Calculated properties

Calculations on orthorhombic NaTiF<sub>5</sub> (I2<sub>1</sub>2<sub>1</sub>2<sub>1</sub>) with r2SCAN yield a volume of 17.0 Å³/atom.

Calculations on rhombohedral europium(II) carbonate (R3m) with r2SCAN+U, with Eu²⁺ and U = 5 eV yield a position of the lowest empty 4f level by r2SCAN+U of 12.7 eV and a position of the highest filled 4f level by r2SCAN+U of 1.9 eV.

Calculations on tetragonal ThMgAl (I4/mmm) with r2SCAN yield a density of 6.20 g/cm³, an energy above competing phases of 27 meV/atom, a cohesive energy of 3.97 eV/atom and a states at Fermi level of 0.54 per eV per atom.

With PBE, we obtain for tetragonal K<sub>2</sub>RuN<sub>2</sub> (I4/mmm) a formation energy of 0.49 eV/atom.

With PBE, we obtain for hexagonal ScHfPt<sub>6</sub> (P6<sub>3</sub>/mmc) a volume of 16.3 Å³/atom.

With r2SCAN+rVV10, we obtain for monoclinic PdRuF<sub>7</sub> (P2<sub>1</sub>) a formation energy of -1.75 eV/atom.

Calculations on BaSrPdH6 (Aea2) with r2SCAN yield a volume of 13.1 Å³/atom.

Calculations on tetragonal calcium superoxide (I4<sub>1</sub>/amd) with r2SCAN yield a volume of 14.1 Å³/atom.

Calculations on Sr2Ni5O12 (C2/m) with r2SCAN+rVV10 yield a volume of 11.9 Å³/atom.

Calculations on orthorhombic KAcF<sub>4</sub> (Pmn2<sub>1</sub>) with G₀W₀@r2SCAN yield a least direct gap by G0W0 from r2SCAN of 10.59 eV and an excess of the least direct gap over the band gap by G0W0 from r2SCAN of 0.10 eV.

Calculations on orthorhombic CsMgFeTe<sub>3</sub> (Cmcm) with HSE06 yield a largest atomic moment of 3.72 μB and a magnetisation of 0.00 T.

With r2SCAN, we obtain for tetragonal SmRh<sub>2</sub>Ge<sub>2</sub> (I4/mmm) (remark: 4f moments left out) a net magnetic moment of 0.00 μB/atom.

Calculations on triclinic K<sub>2</sub>CoPdF<sub>6</sub> (P-1) with r2SCAN+U yield a formation energy of -2.37 eV/atom.

With r2SCAN+rVV10, we obtain for orthorhombic CsTaSe<sub>3</sub> (Pnma) a net magnetic moment of 0.00 μB/atom.

With HSE06, we obtain for rhombohedral AgGe<sub>3</sub>SbTe<sub>5</sub> (R3m) a calculated least direct gap of 0.92 eV.

Calculations on tetragonal URhC<sub>2</sub> (P4/nmm) with r2SCAN yield a formation energy of -0.15 eV/atom.

With r2SCAN, we obtain for hexagonal vanadium mononitride (P6<sub>3</sub>/mmc) a largest atomic moment of 0.90 μB, a magnetisation of 0.00 T, a size of the spin polarisation at Fermi level of 0.0 % and a lead of parallel spins over the best other order of -44 meV per magnetic atom.

With r2SCAN, we obtain for CaFe2S4 (P4/nbm) a density of 3.11 g/cm³, an energy above competing phases of 29 meV/atom and a cohesive energy of 4.38 eV/atom.

With r2SCAN+rVV10, we obtain for orthorhombic TlSn<sub>2</sub>SbO<sub>8</sub> (Imm2) a shear modulus of 69 GPa and a Young's modulus of 184 GPa.

With HSE06, we obtain for monoclinic TcO(SeO<sub>3</sub>) (P2<sub>1</sub>/m) a calculated least direct gap of 2.58 eV.

Calculations on orthorhombic Sr<sub>3</sub>P<sub>4</sub> (Fdd2) with r2SCAN+rVV10 yield a formation energy of -1.16 eV/atom.

With r2SCAN+U, we obtain for rhombohedral Sr<sub>5</sub>La<sub>2</sub>Mn<sub>2</sub>O<sub>10</sub> (R-3m) a net magnetic moment of 0.00 μB/atom.

With r2SCAN+rVV10, we obtain for tetragonal sodium hydroxide (I4/mmm) a density of 1.27 g/cm³ and a cohesive energy of 3.50 eV/atom. As measured, NaOH (Cmcm) has a density of 2.03 g/cm³ and a cohesive energy of 999.75 kJ/mol (enthalpy of atomisation at 298.15 K).

With r2SCAN+U, we obtain for trigonal Na<sub>2</sub>CoF<sub>6</sub> (P-31m) a formation energy of -2.37 eV/atom.